Calculations on the Cu$_4$CdZnGe$_2$O$_8$ (001) surface (space group P2/c, No. 13) with DFT (r2SCAN) yield an E$_{vac}$ − E$_{VBM}$ of 4.7 eV.

Calculations on the MgCd$_2$TeSe$_2$ (010) surface (space group Cmc2$_1$, No. 36) with r²SCAN+rVV10 yield an E$_{vac}$ − E$_{VBM}$ of 6.1 eV.